Calculated properties

* HfTa2WSi2 (Fmm2): r²SCAN lattice parameter a 5.057 Å, unit cell dimension b 8.757 Å, length of lattice vector c 8.734 Å